Calculated properties

potassium scandium niobium oxide KScNb2O6 [P4/mmm, tetragonal], at 5 GPa by DFT (PBE) → volume 12.5 Å³ per atom
ordered Ge0.5Si2.5C [Pmm2, orthorhombic], -0.5% biaxial strain in the (001) plane by DFT (PBE) → volume 15.1 Å³ per atom
NbWGeSi3 [Cm, monoclinic], at 4 GPa by r2SCAN meta-GGA → volume 14.1 Å³ per atom
cobalt iron fluoride CoFeF4 [Cmmm, orthorhombic] by SevenNet-0 (machine-learned potential) → volume 12.5 Å³ per atom